Computed values

compound & space group & case & method & remark & result \\
\hline
GaAl3P2As2 & Amm2 & at 2 GPa & DFT-PBEsol & - & calculated energy band gap 1.07 eV \\
Au8SF6 & R-3 & - & PET-MAD-S 1.6 (machine-learned potential) & - & elastic tensor component C$_{44}$ 12.38 GPa; Voigt-Reuss-Hill Poisson ratio ν$_{VRH}$ 0.445; longitudinal acoustic velocity (polycrystalline average) 2.950 km s⁻¹; isotropic aggregate V$_{S}$ 0.931 km s⁻¹; Debye temperature Θ$_{D}$ from the average sound velocity 124.2 K \\
orthorhombic Ge$_{4}$SSe$_{2}$Te & Cmmm & - & DFT-PBEsol & - & polycrystalline shear modulus in the Voigt-Reuss-Hill approximation 47.65 GPa; Hill-averaged Young's modulus 114.7 GPa; Voigt-Reuss-Hill Poisson ratio ν$_{VRH}$ 0.203; longitudinal acoustic velocity (polycrystalline average) 4.707 km s⁻¹; isotropic aggregate V$_{S}$ 2.872 km s⁻¹; Debye temperature Θ$_{D}$ from the average sound velocity 337.8 K \\
rhombohedral C$_{5}$Ge$_{3}$Si$_{2}$ & R3m & - & DFT-PBEsol & - & atomic volume 11.2 Å³/atom \\
Cd2AlIn3O8 & R-3m & - & DFT-PBEsol & doubtful & hole conductivity effective mass (directional harmonic mean) 1.483 m₀ \\
half-Heusler IrSbTi & F$\bar{4}$3m & - & DFT-r2SCAN & - & electron effective mass 0.66 m₀ \\
Li2RhO2F & P-3m1 & - & r2SCAN50 & - & calculated energy band gap 7.57 eV \\
Nb2VS3 & R32 & - & DFT-HSE06 & - & calculated energy band gap 0.00 eV \\
rhombohedral FH$_{4}$K$_{5}$ & R$\bar{3}$m & - & DFT-r2SCAN & without LO-TO splitting & highest phonon wavenumber at q = 0 (without LO–TO splitting) 811 cm-1 \\
RbTlIn2Cl4 & P2/m & +3.6% biaxial strain in the (010) plane & OFR2 & - & strain energy 5.411 meV/atom; avg. in-plane stress (+ = tension) 0.920 GPa \\
triclinic F$_{12}$MgSb$_{2}$ & P$\bar{1}$ & - & r2SCAN+D3(BJ) & - & atomic volume 13.0 Å³/atom \\
trigonal CsI$_{3}$Tl$_{2}$ & P$\bar{3}$m1 & - & PET-OMAD-S (machine-learned potential) & - & frequency of the lowest Γ-point optical mode (negative values denote imaginary frequencies) 29.47 cm-1 \\
rhombohedral Cd$_{4}$PbS$_{5}$ & R3m & - & r2SCAN+rVV10 & - & calculated energy band gap 1.61 eV \\
rhombohedral Al$_{2}$GaP$_{3}$ & R3 & - & DFT-HSE06 & - & calculated minimum vertical band gap 2.687 eV \\
Sc4AsTe3 & Cmmm & on the lattice of La4AsTe3 & DFT-HSE06 & - & calculated energy band gap 0.00 eV \\
triclinic Hg$_{2}$S$_{2}$Se$_{2}$Si & P1 & - & DFT-PBEsol & doubtful & hole conductivity effective mass (directional harmonic mean) 0.278 m₀ \\